First-principles data

Task: estimate the DFT (r2SCAN) result for a neutral Cs self-interstitial in Cs₂Cd₂AsBi (space group P4mm, no. 99) (vs. pure elements, 24 atoms/cell).
Answer: E_f 1.86 eV

Q: What does sX-LDA give for the (010) surface of IrAl3 (space group Pnma) (11.5 Å film)?
A: The near-Fermi-level density of states (DOS, window half-width ≈ 0.2 eV) is 0.339 states/eV per atom.

Task: estimate the DFT (LDA) result for a substitutional S impurity at the O site in CaCu₃O₄ (space group Cmmm, no. 65) (x_S = 12.5%).
Answer: theoretical widest DOS gap near the Fermi level EF 1.458 eV and theoretical ε(lowest unoccupied) − ε(highest occupied) 0.018 eV

Q: What does rev-vdW-DF2 give for Hf₅Al₂N₃ (space group R3̄m, no. 166)?
A: The near-Fermi-level density of states (DOS, window half-width ≈ 0.4 eV) is 0.320 states/eV per atom.

Q: What does DFT (PBEsol) give for the (100) surface plane of D022-TiNi₃ (film 5.3 angstroms in thickness)?
A: The surface energy γ is 2.77 J/m^2.

Q: What does DFT (r2SCAN) give for dihafnium nitride (space group Pnnm, no. 58)?
A: The unit-cell edge length a is 5.183 Å, the lattice parameter b is 5.492 Å, the lattice parameter c is 3.229 Å, the volumetric mass density is 13.41 g cm⁻³, the average distance from each atom to its closest neighbor is 2.233 Å and the minimum atomic pair distance r_min is 2.233 Å.

Task: estimate the r2SCAN+SOC result for a substitutional Mg impurity at the In site in LaPdIn₄Ga₂ (space group P4/mmm, no. 123) (1-in-16 replacement).
Answer: near-Fermi-level density of states (DOS, window half-width ≈ 0.4 eV) 0.285 states/eV per atom

Q: What does DFT (r2SCAN) give for a neutral Al self-interstitial in In₂AlSb₃ (space group Pmmn, no. 59) (supercell size: 24 atoms)?
A: The near-Fermi-level density of states (DOS, window half-width ≈ 0.4 eV) is 0.347 states/eV per atom.